Computed values

Crystal & Space group & Case & Theory & Density of states within about 0.4 eV of the Fermi energy [states/eV per atom] \\
\hline
NbPtCu4 & F-43m & - & mBEEF & 0.454 \\
TiNbSi & P31m & Mg substituting for Ti, 1 in 9 & optB88-vdW & 0.589 \\